Relaxed structures from a DFT study of As on Si's site at the C core of the 90° Shockley partial in SiC (F-43m)

They can include metastable forms and reference structures, such as a clean host or a free molecule. Learned potentials proposed many of the starting structures, and made any amorphous part.

The defect in the perfect supercell (AsC288Si287), relaxed in r2SCAN:
576
Lattice="16.0065 -15.0911 0 16.0065 15.0911 0 0 0 12.3218" pbc="T T T"
C 16.007 -13.204 0
Si 17.786 -12.576 0
C 12.45 -10.689 0
C 17.785 -10.689 0
Si 14.228 -10.06 0
Si 19.562 -10.062 0
C 8.893 -8.174 0
C 14.228 -8.174 0
C 19.563 -8.175 -0.001
Si 10.671 -7.545 0
Si 16.006 -7.546 0
Si 21.337 -7.549 0.002
C 10.671 -5.659 0
C 16.006 -5.659 -0.001
C 21.338 -5.66 -0.001
Si 7.115 -5.031 0
Si 12.449 -5.031 0
Si 17.782 -5.03 -0.001
Si 23.099 -5.022 0.023
C 7.114 -3.144 0
C 12.45 -3.144 -0.001
C 17.784 -3.144 -0.001
C 23.119 -3.143 0.001
C 28.458 -3.143 0.001
Si 3.56 -2.515 0
Si 8.893 -2.516 0
Si 14.227 -2.516 -0.001
Si 19.56 -2.513 0
Si 24.884 -2.497 0.024
C 3.558 -0.629 0
C 8.893 -0.629 0
C 14.228 -0.629 -0.001
C 19.563 -0.628 0
C 24.899 -0.624 0
C 30.235 -0.628 0.001
Si 0.003 0.002 0.001
Si 5.337 -0.001 0
Si 10.671 -0.002 0
Si 16.006 0 0
Si 21.339 0.003 0.001
Si 26.679 0.006 0.004
C 5.336 1.886 0
C 10.671 1.886 0
C 16.007 1.886 0
C 21.342 1.887 0
C 26.678 1.887 0.001
Si 7.114 2.512 0
Si 12.45 2.511 0
Si 17.785 2.515 0
Si 23.119 2.518 0.001
Si 28.457 2.517 0.001
C 7.114 4.401 -0.001
C 12.45 4.4 0
C 17.785 4.402 0
C 23.12 4.402 0.001
Si 8.892 5.02 0.001
Si 14.231 5.027 0
Si 19.564 5.031 0
Si 24.899 5.032 0.001
C 8.892 6.915 0
C 14.229 6.916 0
C 19.564 6.917 0.001
Si 10.675 7.513 0.005
Si 16.011 7.544 0.001
Si 21.343 7.546 0.001
C 10.691 9.418 0.033
C 16.008 9.432 0.001
C 21.343 9.432 0
Si 12.482 10.069 0.006
Si 17.789 10.061 0.001
C 17.786 11.947 0.001
Si 14.238 12.58 0.002
Si 15.118 -12.575 1.541
C 15.117 -10.689 1.54
C 20.453 -10.69 1.54
Si 11.56 -10.06 1.541
Si 16.895 -10.061 1.54
C 11.56 -8.174 1.54
C 16.895 -8.174 1.54
C 22.231 -8.175 1.54
Si 8.004 -7.545 1.541
Si 13.338 -7.545 1.54
Si 18.672 -7.546 1.54
C 8.004 -5.659 1.54
C 13.339 -5.659 1.54
C 18.673 -5.659 1.54
C 24.009 -5.659 1.541
Si 9.782 -5.031 1.54
Si 15.116 -5.03 1.54
Si 20.446 -5.029 1.543
C 4.447 -3.144 1.541
C 9.782 -3.144 1.54
C 15.117 -3.144 1.54
C 20.451 -3.144 1.54
C 25.788 -3.143 1.542
Si 6.226 -2.516 1.54
Si 11.56 -2.516 1.54
Si 16.894 -2.515 1.54
Si 22.224 -2.51 1.546
Si 27.57 -2.51 1.545
C 0.89 -0.629 1.541
C 6.225 -0.629 1.54
C 11.56 -0.629 1.54
C 16.895 -0.629 1.54
C 22.23 -0.627 1.541
C 27.567 -0.628 1.541
Si 2.67 0 1.54
Si 8.004 -0.002 1.54
Si 13.339 -0.002 1.54
Si 18.672 0.001 1.54
Si 24.006 0.006 1.544
Si 29.348 0.003 1.542
C 2.668 1.886 1.54
C 8.004 1.886 1.54
C 13.339 1.886 1.54
C 18.674 1.887 1.54
C 24.01 1.888 1.541
C 29.346 1.887 1.541
Si 4.446 2.514 1.54
Si 9.782 2.511 1.54
Si 15.118 2.514 1.54
Si 20.452 2.517 1.541
Si 25.788 2.518 1.542
C 9.782 4.401 1.54
C 15.118 4.401 1.54
C 20.453 4.402 1.541
C 25.788 4.402 1.541
Si 6.223 5.027 1.541
Si 11.562 5.023 1.542
Si 16.897 5.03 1.54
Si 22.231 5.031 1.541
C 11.563 6.915 1.543
C 16.896 6.917 1.541
C 22.232 6.917 1.541
Si 8 7.541 1.544
Si 13.345 7.542 1.542
Si 18.676 7.545 1.541
C 13.341 9.43 1.544
C 18.675 9.432 1.541
Si 15.126 10.062 1.543
Si 20.455 10.061 1.541
C 15.119 11.947 1.541
Si 16.9 12.577 1.541
Si 25.777 -5.022 1.569
C 16.007 -13.205 3.081
Si 17.786 -12.576 3.08
C 12.45 -10.689 3.081
C 17.785 -10.69 3.08
Si 14.228 -10.06 3.081
Si 19.563 -10.062 3.08
C 8.893 -8.174 3.081
C 14.228 -8.175 3.08
C 19.563 -8.174 3.08
Si 10.671 -7.545 3.081
Si 16.005 -7.546 3.08
Si 21.339 -7.547 3.081
C 10.671 -5.659 3.08
C 16.006 -5.659 3.08
C 21.341 -5.659 3.08
Si 7.115 -5.03 3.081
Si 12.449 -5.031 3.08
Si 17.782 -5.03 3.08
Si 23.114 -5.028 3.085
C 7.115 -3.144 3.08
C 12.45 -3.144 3.08
C 17.784 -3.144 3.08
C 23.119 -3.143 3.081
C 28.457 -3.144 3.081
Si 3.559 -2.515 3.081
Si 8.893 -2.516 3.08
Si 14.227 -2.516 3.08
Si 19.56 -2.513 3.081
Si 24.895 -2.51 3.086
C 3.558 -0.629 3.081
C 8.893 -0.629 3.08
C 14.228 -0.629 3.08
C 19.563 -0.628 3.08
C 24.899 -0.627 3.081
C 30.235 -0.629 3.081
Si 0.002 0.001 3.081
Si 5.337 -0.001 3.08
Si 10.671 -0.002 3.08
Si 16.006 0 3.08
Si 21.339 0.003 3.082
Si 26.678 0.003 3.082
C 5.336 1.886 3.08
C 10.671 1.886 3.08
C 16.007 1.886 3.08
C 21.342 1.887 3.081
C 26.678 1.887 3.081
Si 7.114 2.513 3.08
Si 12.45 2.512 3.08
Si 17.785 2.515 3.08
Si 23.119 2.518 3.082
Si 28.457 2.517 3.081
C 7.114 4.401 3.08
C 12.451 4.401 3.081
C 17.785 4.402 3.081
C 23.12 4.402 3.081
Si 8.892 5.027 3.081
Si 14.23 5.028 3.081
Si 19.564 5.031 3.081
Si 24.899 5.032 3.081
C 8.893 6.916 3.08
C 14.229 6.916 3.081
C 19.564 6.917 3.081
Si 10.671 7.541 3.083
Si 16.01 7.545 3.081
Si 21.343 7.546 3.081
C 10.674 9.43 3.083
C 16.008 9.432 3.082
C 21.343 9.432 3.081
Si 12.454 10.063 3.084
Si 17.789 10.061 3.081
C 17.786 11.947 3.081
Si 14.232 12.578 3.082
Si 15.118 -12.575 4.621
C 15.117 -10.689 4.621
C 20.453 -10.69 4.62
Si 11.56 -10.06 4.621
Si 16.895 -10.061 4.62
C 11.56 -8.174 4.621
C 16.896 -8.174 4.62
C 22.231 -8.175 4.62
Si 8.004 -7.545 4.621
Si 13.338 -7.545 4.62
Si 18.672 -7.546 4.62
C 8.004 -5.659 4.621
C 13.338 -5.659 4.62
C 18.673 -5.659 4.62
C 24.01 -5.66 4.62
Si 9.782 -5.031 4.621
Si 15.116 -5.03 4.62
Si 20.448 -5.029 4.62
Si 25.786 -5.029 4.621
C 4.447 -3.144 4.621
C 9.782 -3.144 4.62
C 15.117 -3.144 4.62
C 20.451 -3.144 4.62
C 25.789 -3.144 4.621
Si 6.226 -2.516 4.621
Si 11.56 -2.516 4.62
Si 16.894 -2.515 4.62
Si 22.226 -2.512 4.621
Si 27.568 -2.512 4.621
C 0.89 -0.629 4.621
C 6.225 -0.629 4.62
C 11.561 -0.629 4.62
C 16.895 -0.629 4.62
C 22.23 -0.628 4.621
C 27.567 -0.628 4.621
Si 2.669 0 4.621
Si 8.004 -0.001 4.62
Si 13.339 -0.001 4.62
Si 18.672 0.001 4.621
Si 24.008 0.004 4.621
Si 29.347 0.002 4.621
C 2.668 1.886 4.62
C 8.004 1.886 4.62
C 13.339 1.886 4.62
C 18.674 1.887 4.621
C 24.009 1.887 4.621
C 29.346 1.887 4.621
Si 4.446 2.514 4.62
Si 9.782 2.512 4.62
Si 15.118 2.514 4.62
Si 20.452 2.517 4.621
Si 25.788 2.517 4.621
C 9.782 4.401 4.62
C 15.118 4.401 4.62
C 20.453 4.402 4.621
C 25.788 4.402 4.621
Si 6.224 5.028 4.62
Si 11.561 5.027 4.62
Si 16.897 5.03 4.621
Si 22.231 5.032 4.621
C 11.561 6.916 4.62
C 16.897 6.916 4.621
C 22.232 6.917 4.621
Si 8.001 7.543 4.62
Si 13.341 7.544 4.621
Si 18.676 7.545 4.621
C 13.34 9.432 4.621
C 18.675 9.432 4.621
Si 15.121 10.062 4.621
Si 20.455 10.061 4.621
C 15.118 11.947 4.621
Si 16.899 12.577 4.621
C 16.007 -13.205 6.161
Si 17.786 -12.576 6.161
C 12.45 -10.69 6.161
C 17.785 -10.69 6.16
Si 14.228 -10.06 6.161
Si 19.562 -10.062 6.16
C 8.893 -8.174 6.161
C 14.228 -8.175 6.161
C 19.563 -8.174 6.16
Si 10.671 -7.545 6.161
Si 16.005 -7.546 6.16
Si 21.339 -7.547 6.159
C 10.671 -5.659 6.161
C 16.006 -5.659 6.16
C 21.341 -5.659 6.16
Si 7.115 -5.031 6.161
Si 12.449 -5.031 6.161
Si 17.782 -5.03 6.16
Si 23.114 -5.028 6.155
C 7.115 -3.144 6.161
C 12.45 -3.144 6.16
C 17.784 -3.144 6.16
C 23.119 -3.143 6.16
C 28.457 -3.144 6.161
Si 3.559 -2.515 6.161
Si 8.893 -2.516 6.161
Si 14.227 -2.516 6.16
Si 19.56 -2.513 6.16
Si 24.895 -2.51 6.156
C 3.558 -0.629 6.161
C 8.893 -0.629 6.16
C 14.228 -0.629 6.16
C 19.563 -0.628 6.161
C 24.899 -0.628 6.161
C 30.235 -0.629 6.161
Si 0.002 0.001 6.161
Si 5.336 -0.001 6.161
Si 10.671 -0.002 6.16
Si 16.006 0 6.16
Si 21.339 0.003 6.16
Si 26.678 0.003 6.16
C 5.336 1.886 6.16
C 10.671 1.886 6.16
C 16.007 1.886 6.161
C 21.342 1.887 6.161
C 26.678 1.887 6.161
Si 7.114 2.513 6.16
Si 12.45 2.512 6.16
Si 17.785 2.515 6.161
Si 23.119 2.518 6.161
Si 28.457 2.517 6.161
C 7.114 4.401 6.16
C 12.45 4.401 6.16
C 17.785 4.402 6.161
C 23.121 4.402 6.161
Si 8.892 5.027 6.159
Si 14.23 5.028 6.16
Si 19.564 5.031 6.161
Si 24.899 5.032 6.161
C 8.893 6.916 6.16
C 14.229 6.916 6.16
C 19.564 6.917 6.161
Si 10.67 7.541 6.157
Si 16.01 7.545 6.161
Si 21.343 7.546 6.161
C 10.674 9.43 6.159
C 16.008 9.431 6.161
C 21.343 9.432 6.161
Si 12.454 10.063 6.158
Si 17.788 10.061 6.161
C 17.786 11.947 6.161
Si 14.232 12.578 6.16
Si 15.118 -12.575 7.701
C 15.117 -10.689 7.701
C 20.453 -10.69 7.7
Si 11.56 -10.06 7.701
Si 16.895 -10.061 7.701
C 11.56 -8.174 7.701
C 16.895 -8.175 7.701
C 22.231 -8.175 7.7
Si 8.004 -7.545 7.702
Si 13.338 -7.545 7.701
Si 18.672 -7.546 7.7
C 8.004 -5.659 7.701
C 13.339 -5.659 7.701
C 18.673 -5.659 7.7
C 24.009 -5.66 7.699
Si 9.782 -5.031 7.701
Si 15.116 -5.03 7.7
Si 20.446 -5.029 7.697
Si 25.777 -5.023 7.673
C 4.447 -3.144 7.701
C 9.782 -3.144 7.701
C 15.117 -3.144 7.701
C 20.451 -3.144 7.7
C 25.788 -3.143 7.7
Si 6.226 -2.516 7.701
Si 11.56 -2.516 7.701
Si 16.894 -2.515 7.7
Si 22.224 -2.51 7.696
Si 27.57 -2.51 7.697
C 0.89 -0.629 7.701
C 6.225 -0.629 7.701
C 11.56 -0.629 7.7
C 16.895 -0.629 7.701
C 22.23 -0.627 7.701
C 27.567 -0.628 7.702
Si 2.67 0 7.701
Si 8.004 -0.002 7.701
Si 13.339 -0.002 7.7
Si 18.672 0.001 7.701
Si 24.007 0.006 7.698
Si 29.348 0.003 7.701
C 2.668 1.886 7.701
C 8.004 1.886 7.7
C 13.339 1.886 7.7
C 18.674 1.887 7.701
C 24.01 1.888 7.702
C 29.346 1.887 7.702
Si 4.446 2.514 7.7
Si 9.782 2.511 7.7
Si 15.118 2.514 7.701
Si 20.452 2.517 7.701
Si 25.788 2.518 7.701
C 9.782 4.4 7.7
C 15.118 4.401 7.701
C 20.453 4.402 7.702
C 25.788 4.402 7.702
Si 6.223 5.027 7.699
Si 11.562 5.023 7.699
Si 16.897 5.03 7.701
Si 22.231 5.031 7.702
C 11.563 6.915 7.698
C 16.896 6.917 7.701
C 22.232 6.917 7.702
Si 8 7.541 7.696
Si 13.344 7.542 7.7
Si 18.676 7.545 7.702
C 13.341 9.43 7.698
C 18.675 9.432 7.701
Si 15.125 10.062 7.7
Si 20.455 10.061 7.701
C 15.119 11.947 7.701
Si 16.9 12.577 7.701
C 16.007 -13.204 9.242
Si 17.786 -12.576 9.241
C 12.45 -10.689 9.242
C 17.785 -10.69 9.241
Si 14.228 -10.06 9.241
Si 19.562 -10.062 9.24
C 8.893 -8.174 9.242
C 14.228 -8.174 9.241
C 19.563 -8.175 9.241
Si 10.671 -7.545 9.241
Si 16.005 -7.546 9.241
Si 21.337 -7.549 9.238
C 10.671 -5.659 9.241
C 16.006 -5.659 9.241
C 21.338 -5.66 9.241
Si 7.115 -5.031 9.242
Si 12.449 -5.031 9.241
Si 17.782 -5.03 9.24
Si 23.099 -5.022 9.217
C 7.114 -3.144 9.241
C 12.45 -3.144 9.241
C 17.784 -3.144 9.241
C 23.119 -3.143 9.241
C 28.458 -3.143 9.241
Si 3.56 -2.515 9.242
Si 8.893 -2.516 9.241
Si 14.227 -2.516 9.241
Si 19.559 -2.513 9.24
Si 24.884 -2.497 9.218
C 3.558 -0.629 9.241
C 8.893 -0.629 9.241
C 14.228 -0.629 9.241
C 19.563 -0.628 9.241
C 24.899 -0.625 9.242
C 30.235 -0.628 9.242
Si 0.003 0.002 9.241
Si 5.337 -0.001 9.241
Si 10.671 -0.002 9.241
Si 16.006 0 9.241
Si 21.339 0.003 9.241
Si 26.679 0.006 9.239
C 5.336 1.886 9.241
C 10.671 1.885 9.241
C 16.007 1.886 9.241
C 21.342 1.887 9.242
C 26.678 1.887 9.242
Si 7.114 2.511 9.241
Si 12.45 2.511 9.241
Si 17.785 2.515 9.241
Si 23.119 2.518 9.242
Si 28.457 2.517 9.241
C 7.114 4.401 9.241
C 12.45 4.4 9.24
C 17.785 4.402 9.242
C 23.12 4.402 9.242
Si 8.892 5.02 9.239
Si 14.23 5.027 9.241
Si 19.564 5.031 9.242
Si 24.899 5.032 9.242
C 8.892 6.915 9.24
C 14.229 6.916 9.241
C 19.564 6.917 9.242
Si 10.675 7.513 9.236
Si 16.011 7.544 9.242
Si 21.343 7.546 9.242
C 10.691 9.418 9.208
C 16.008 9.432 9.241
C 21.343 9.432 9.242
Si 12.482 10.068 9.236
Si 17.789 10.061 9.242
C 17.786 11.947 9.242
Si 14.238 12.58 9.241
Si 15.119 -12.574 10.782
C 15.117 -10.689 10.782
C 20.452 -10.69 10.781
Si 11.56 -10.06 10.782
Si 16.895 -10.061 10.781
C 11.56 -8.175 10.782
C 16.896 -8.174 10.781
C 22.227 -8.175 10.781
Si 8.004 -7.545 10.782
Si 13.338 -7.545 10.781
Si 18.672 -7.546 10.781
C 8.004 -5.659 10.782
C 13.339 -5.659 10.781
C 18.673 -5.659 10.781
C 23.971 -5.673 10.781
Si 9.782 -5.031 10.781
Si 15.116 -5.03 10.781
Si 20.446 -5.028 10.781
As 25.788 -5.03 10.782
C 4.447 -3.144 10.782
C 9.782 -3.144 10.781
C 15.117 -3.144 10.781
C 20.452 -3.143 10.781
C 25.788 -3.103 10.782
Si 6.226 -2.516 10.782
Si 11.56 -2.516 10.781
Si 16.894 -2.515 10.781
Si 22.224 -2.51 10.781
Si 27.595 -2.498 10.782
C 0.89 -0.628 10.782
C 6.225 -0.629 10.781
C 11.56 -0.629 10.781
C 16.895 -0.629 10.781
C 22.231 -0.628 10.782
C 27.567 -0.625 10.782
Si 2.67 0 10.782
Si 8.004 -0.002 10.781
Si 13.339 -0.002 10.781
Si 18.672 0.001 10.781
Si 24.006 0.006 10.782
Si 29.351 0.005 10.782
C 2.668 1.887 10.781
C 8.003 1.886 10.781
C 13.339 1.886 10.781
C 18.674 1.887 10.782
C 24.009 1.887 10.782
C 29.346 1.888 10.782
Si 4.446 2.513 10.781
Si 9.782 2.51 10.781
Si 15.118 2.514 10.781
Si 20.452 2.517 10.782
Si 25.788 2.518 10.782
C 9.782 4.4 10.781
C 15.118 4.401 10.781
C 20.453 4.402 10.782
C 25.788 4.402 10.782
Si 6.222 5.024 10.781
Si 11.562 5.02 10.781
Si 16.897 5.03 10.782
Si 22.231 5.031 10.782
C 11.562 6.915 10.781
C 16.896 6.917 10.782
C 22.232 6.917 10.782
Si 7.996 7.513 10.781
Si 13.346 7.541 10.782
Si 18.677 7.545 10.782
C 13.341 9.431 10.782
C 18.675 9.432 10.782
Si 15.128 10.062 10.782
Si 20.455 10.061 10.782
C 15.119 11.948 10.782
Si 16.901 12.578 10.782
